First-principles data

| Crystal | System | Method | Remark | Result |
|---|---|---|---|---|
| cyclo[CCCCH(O)CH] adsorbed on Ru(10-15) | - | optB88-vdW//rev-vdW-DF2 | the same calculation in rev-vdW-DF2 missed its lab check | reaction energy to form it from the gases H₂O, CH₄ and H₂ 5.85 eV |
| H adatom on Rh(111) already carrying 6.0 NH species/nm² | lateral cell area: 1.01 nm² | optB88-vdW//rev-vdW-DF2 | the same calculation in rev-vdW-DF2 missed its lab check on clean surfaces | formation energy relative to H₂(g) -0.34 eV; ΔΔE_ads vs. clean surface (positive = weaker binding) 0.12 eV |
| Al(CH₃)Br adsorbed on the Mo (111) facet | - | r2SCAN+rVV10//rev-vdW-DF2 | the same calculation in rev-vdW-DF2 missed its lab check | ΔE_f [Al(s), HBr(g), CH₄(g), H₂(g) reference] -3.52 eV |
| CH2C(CH)CH2 adsorbed on Si-terminated tetragonal WSi2(112) | - | rev-vdW-DF2 | this method missed its lab check | E_f (vs. CH₄(g), H₂(g)) 3.30 eV |
| PH2 adsorbed on Al/Ni-terminated NiAl(110) | - | optB88-vdW//rev-vdW-DF2 | the same calculation in rev-vdW-DF2 missed its lab check | E_f (vs. PH₃(g), H₂(g)) -0.85 eV |
| CH₃C(O)N adsorbed on the Co (0001) facet | - | rev-vdW-DF2 | this method missed its lab check | formation energy relative to CH₄(g), NH₃(g), H₂O(g) and H₂(g) 1.83 eV |
| incoming O atom adsorbed on Ir(111) with 9.7 O per nm² already on the surface | lateral cell area: 1.03 nm² | RPBE//rev-vdW-DF2 | the same calculation in rev-vdW-DF2 missed its lab check on clean surfaces; the search may have missed a lower arrangement of the layer | E_f (vs. H₂O(g), H₂(g)) 2.12 eV; ΔΔE_ads vs. clean surface (positive = weaker binding) 1.27 eV |
| F_i in a melt-quenched a-InGaZnO₄ model, dT/dt = -3 K/ps during the quench | at a site where it rests at charge -1 as a fluoride ion, with F bonded to Zn at 2.09 Å, Ga at 2.13 Å, In at 2.32 Å, Fermi level at the conduction band minimum, against ½F2 | r2SCAN meta-GGA | a learned potential made the glass; not checked against measurements; one site in one model | defect formation energy E^f[X^q] for q = -1 -3.03 eV |
| SiF₂I/t-MoSi₂(112) (Si-terminated) | - | optB88-vdW//rev-vdW-DF2 | the same calculation in rev-vdW-DF2 missed its lab check; some starts fell apart, so it may be short-lived | formation energy relative to HF(g), SiH₄(g), HI(g) and H₂(g) -4.36 eV |
| Co/Si-terminated CoSi₂(110) with adsorbed SiHCl₂ | - | rev-vdW-DF2 | this method missed its lab check | reaction energy to form it from the gases HCl, SiH₄ and H₂ -2.64 eV |
| oxygen interstitial defect in amorphous In-Ga-Zn oxide of metal composition In:Ga:Zn = 10:1:1 | at a site where it rests at charge 0 as a peroxide ion, with O bonded to In at 2.24 Å, Ga at 2.26 Å, In at 2.27 Å, and O bonded to In at 2.14 Å, In at 2.29 Å, Fermi level at the conduction band minimum, against ½O2 | HISS | a learned potential made the glass; not checked against measurements, and a related check on crystals missed; one site in one model | defect formation energy E^f[X^q] for q = 0 1.04 eV; defect formation energy E^f[X^q] for q = -2 -0.97 eV |
| cyclic fragment cyclo[CCH₂CHCHCHCH₂CH₂CH] on the Si-terminated IrSi(011) slab (cell axes b < a < c) | - | optB88-vdW//rev-vdW-DF2 | the same calculation in rev-vdW-DF2 missed its lab check | E_f (vs. CH₄(g), H₂(g)) 7.49 eV |
| SiI2OCH(CH3)2 adsorbed on Si-terminated C49-TiSi2(021) (axes a < c < b) | - | rev-vdW-DF2 | this method missed its lab check | formation energy against CH₄(g), H₂O(g), SiH₄(g), HI(g) and H₂(g) -1.39 eV |
| CH₃C(CH₃)N on Si-terminated NiSi₂(111) | - | rev-vdW-DF2 | this method missed its lab check | reaction energy to form it from the gases CH₄, NH₃ and H₂ 2.27 eV |
| interstitial O in amorphous Ga-Zn oxide (Ga:Zn = 2:1) | at a site where it rests at charge 0 as a peroxide ion, with O bonded to Ga at 1.92 Å, Zn at 1.96 Å, and O bonded to Ga at 1.87 Å, Fermi level at the conduction band minimum, against ½O2 | DD-PBE0 | a learned potential made the glass; not checked against measurements, and a related check on crystals missed; a single hole may be bound too weakly; one site in one model; a lower form of another sort isn't counted | defect formation energy E^f[X^q] for q = -1 -0.85 eV |
| O₂ as a molecular interstitial in an amorphous oxide with cation composition Ga:Zn = 1:5 | at a site beside a void where it rests at charge 0 as a triplet O2 molecule, with O bonded to Zn at 2.29 Å, and O bonded to Zn at 2.44 Å, Fermi level at the conduction band minimum, against O2 gas | r2SCAN meta-GGA | a learned potential made the glass; not checked against measurements, and a related check on crystals missed; without dispersion; one site in one model; includes a lasting rearrangement of the glass | defect formation energy E^f[X^q] for q = -2 -0.32 eV |